Computed values

formula & system & method & remark & result \\
\hline
bare Cu(100) & Mo atom (bonded to 2 O and 2 Cl, and to Cu of the surface) of intact adsorbed MoO2Cl2, coverage 0.99 per nm² & r²SCAN ΔSCF on r²SCAN+rVV10 geometries & not checked against measurements; at best metastable, as a reacted form is lower; less sure for a transition metal in a compound & vacuum-referenced Mo 3d5/2 binding-energy shift (work function of the adsorbate-free surface added) vs. gas-phase MoO2Cl2 (Mo bonded to 2 O and 2 Cl) -5.34 eV; Mo 3d5/2 initial-state CLS (vs. Mo bonded to 2 O and 2 Cl in gas-phase MoO2Cl2, adsorbate-free surface work function added) -1.27 eV; final-state (screening) part of the Mo 3d5/2 shift (relative to Mo bonded to 2 O and 2 Cl in gaseous MoO2Cl2, after adding the adsorbate-free surface's work function) -4.07 eV \\
clean C54-TiSi2(001) & Mo atom (in Cl2MoO; bonded to O and 2 Cl, and to 2 Si and 2 Ti of the surface) of reacted MoOCl4 (split into Cl2Mo (on Si and Ti), O (on Si and Ti) and 2 × Cl (on Ti)), coverage 0.64 per nm² & r²SCAN ΔSCF on r²SCAN+rVV10 geometries & not checked against measurements; the thin slab distorts; the surface is metastable, as it has a lower form; other products may be lower; less sure for a transition metal in a compound & vacuum-referenced Mo 3d5/2 BE shift (WF of the adsorbate-free surface added) from Mo coordinated to O and 4 Cl in MoOCl4 vapor -8.65 eV; initial-state part of the Mo 3d5/2 shift (relative to Mo bonded to O and 4 Cl in gaseous MoOCl4, after adding the adsorbate-free surface's work function) -5.28 eV; final-state (screening) part of the Mo 3d5/2 shift (relative to Mo bonded to O and 4 Cl in gaseous MoOCl4, after adding the adsorbate-free surface's work function) -3.37 eV \\